Computed values

[r²SCAN+rVV10] amorphous SiO2 with 4.1 OH per nm², reaction O-H* + SiH3(NsBu2) → O-SiH3* + HNsBu2 (first ligand exchange; NsBu2 = di-sec-butylamido), 1.45 nm² cell (remark: one patch of a glass that a learned potential made): highest occupied level of the slab (before the step, relative to vacuum) = -8.14 eV, lowest unoccupied level of the slab (before the step, relative to vacuum) = -1.94 eV, highest occupied level of the slab (after the step, with any gaseous product gone, relative to vacuum) = -7.99 eV, lowest unoccupied level of the slab (after the step, with any gaseous product gone, relative to vacuum) = -1.82 eV
[r²SCAN+rVV10] F/NH-terminated β-Si3N4(0001) (6.0 F/nm², 6.0 NH/nm²), etch step (*N)2(*NH)SiF + HF(g) + NH3(g) → (*N)(*NH)SiF2 + *NH + NH3(g) (HF breaking the Si-N back bond (to *N), with NH3 as the proton's relay), 1.50 nm² supercell (remark: one edge is a state of the slab's back): highest occupied level of the slab (before the step, relative to vacuum) = -6.26 eV, lowest unoccupied level of the slab (before the step, relative to vacuum) = -1.67 eV